First-principles data

Calculations on La2InFeO6 (#148) with PBEsol (remark: not the ground state) yield an average volume per atom of 13 Å3/atom.